HSE06 run on ZnAl2GeN4 in I-42m, temperature: 300 finished: largest principal value of the lattice thermal conductivity tensor at 300 K (HSE06, phonon BTE) = 82.42 W/m-K, average lattice thermal conductivity without isotope scattering at 300 K from the Boltzmann transport equation using HSE06 = 88.35 W/m-K, HSE06-BTE ratio of four-phonon to total scattering for heat-conducting modes at T = 300 K = 2.5 %, phonon mean-free-path at a normalised accumulated thermal conductivity of 0.5 at 300 K (Peierls–Boltzmann equation, HSE06) = 326.6 nm, phonon thermal conductivity along a at 300 K from the BTE with HSE06 force constants = 82.42 W/m-K, lattice thermal conductivity along the b axis at 300 K from the Boltzmann transport equation with HSE06 = 82.42 W/m-K
HSE06 run on Be₂GeS₄ in P4̄2m, #111, temperature: 300, grain: 20 finished: largest principal value of the lattice thermal conductivity tensor at 300 K (HSE06, phonon BTE) = 31.53 W/m-K, average lattice thermal conductivity without isotope scattering at 300 K from the Boltzmann transport equation using HSE06 = 29.93 W/m-K, HSE06-BTE ratio of four-phonon to total scattering for heat-conducting modes at T = 300 K = 3.0 %, phonon mean-free-path at a normalised accumulated thermal conductivity of 0.5 at 300 K (Peierls–Boltzmann equation, HSE06) = 115.1 nm, phonon thermal conductivity along a at 300 K from the BTE with HSE06 force constants = 25.27 W/m-K, lattice thermal conductivity along the b axis at 300 K from the Boltzmann transport equation with HSE06 = 25.27 W/m-K
HSE06 run on ScWO₄ in C2/m, #12, temperature: 300 finished: largest principal value of the lattice thermal conductivity tensor at 300 K (HSE06, phonon BTE) = 22.77 W/m-K, average lattice thermal conductivity without isotope scattering at 300 K from the Boltzmann transport equation using HSE06 = 14.55 W/m-K, HSE06-BTE ratio of four-phonon to total scattering for heat-conducting modes at T = 300 K = 4.1 %, phonon mean-free-path at a normalised accumulated thermal conductivity of 0.5 at 300 K (Peierls–Boltzmann equation, HSE06) = 33.6 nm, phonon thermal conductivity along a at 300 K from the BTE with HSE06 force constants = 9.85 W/m-K, lattice thermal conductivity along the b axis at 300 K from the Boltzmann transport equation with HSE06 = 22.77 W/m-K
HSE06 run on MgZrN2 in I41/amd finished: largest principal value of the lattice thermal conductivity tensor at 300 K (HSE06, phonon BTE) = 13.48 W/m-K
HSE06 run on Sr₆Ni₅O₁₅ in R32, #155, temperature: 300 (remark: without scattering by spins) finished: largest principal value of the lattice thermal conductivity tensor at 300 K (HSE06, phonon BTE) = 2.78 W/m-K, average lattice thermal conductivity without isotope scattering at 300 K from the Boltzmann transport equation using HSE06 = 2.04 W/m-K, phonon thermal conductivity along a at 300 K from the BTE with HSE06 force constants = 1.67 W/m-K, lattice thermal conductivity along the b axis at 300 K from the Boltzmann transport equation with HSE06 = 1.67 W/m-K, BTE-predicted c-direction phonon thermal conductivity κph at 300 K in HSE06 = 2.78 W/m-K
HSE06 run on Cs₃KHf₂O₆ in P2₁/m, #11 finished: largest principal value of the lattice thermal conductivity tensor at 300 K (HSE06, phonon BTE) = 1.44 W/m-K
HSE06 run on MgGa₃GeN₅ in C222₁, #20, temperature: 300 finished: largest principal value of the lattice thermal conductivity tensor at 300 K (HSE06, phonon BTE) = 94.10 W/m-K, average lattice thermal conductivity without isotope scattering at 300 K from the Boltzmann transport equation using HSE06 = 93.96 W/m-K, HSE06-BTE ratio of four-phonon to total scattering for heat-conducting modes at T = 300 K = 2.4 %, phonon mean-free-path at a normalised accumulated thermal conductivity of 0.5 at 300 K (Peierls–Boltzmann equation, HSE06) = 327.6 nm, phonon thermal conductivity along a at 300 K from the BTE with HSE06 force constants = 72.73 W/m-K, lattice thermal conductivity along the b axis at 300 K from the Boltzmann transport equation with HSE06 = 92.27 W/m-K
HSE06 run on GaAl3N4 in Pmn21 finished: largest principal value of the lattice thermal conductivity tensor at 300 K (HSE06, phonon BTE) = 125.35 W/m-K
HSE06 run on GaAlF₆ in Imma, #74 finished: largest principal value of the lattice thermal conductivity tensor at 300 K (HSE06, phonon BTE) = 9.31 W/m-K
HSE06 run on MgTiSb₂O₈ in Immm, #71, temperature: 300, grain: 20 finished: largest principal value of the lattice thermal conductivity tensor at 300 K (HSE06, phonon BTE) = 26.63 W/m-K, average lattice thermal conductivity without isotope scattering at 300 K from the Boltzmann transport equation using HSE06 = 21.92 W/m-K, HSE06-BTE ratio of four-phonon to total scattering for heat-conducting modes at T = 300 K = 3.6 %, phonon mean-free-path at a normalised accumulated thermal conductivity of 0.5 at 300 K (Peierls–Boltzmann equation, HSE06) = 80.8 nm, phonon thermal conductivity along a at 300 K from the BTE with HSE06 force constants = 14.81 W/m-K, lattice thermal conductivity along the b axis at 300 K from the Boltzmann transport equation with HSE06 = 23.59 W/m-K
HSE06 run on Cs2Ga2TaO5(AsO4) in P21/m, temperature: 300 finished: largest principal value of the lattice thermal conductivity tensor at 300 K (HSE06, phonon BTE) = 1.48 W/m-K, average lattice thermal conductivity without isotope scattering at 300 K from the Boltzmann transport equation using HSE06 = 1.18 W/m-K, HSE06-BTE ratio of four-phonon to total scattering for heat-conducting modes at T = 300 K = 24.1 %, phonon mean-free-path at a normalised accumulated thermal conductivity of 0.5 at 300 K (Peierls–Boltzmann equation, HSE06) = 6.6 nm, phonon thermal conductivity along a at 300 K from the BTE with HSE06 force constants = 1.03 W/m-K, lattice thermal conductivity along the b axis at 300 K from the Boltzmann transport equation with HSE06 = 1.48 W/m-K
HSE06 run on Ni2SiO4 in Fd-3m, temperature: 300 (remark: without scattering by spins) finished: largest principal value of the lattice thermal conductivity tensor at 300 K (HSE06, phonon BTE) = 25.83 W/m-K, average lattice thermal conductivity without isotope scattering at 300 K from the Boltzmann transport equation using HSE06 = 26.57 W/m-K, phonon thermal conductivity along a at 300 K from the BTE with HSE06 force constants = 25.83 W/m-K, lattice thermal conductivity along the b axis at 300 K from the Boltzmann transport equation with HSE06 = 25.83 W/m-K, BTE-predicted c-direction phonon thermal conductivity κph at 300 K in HSE06 = 25.83 W/m-K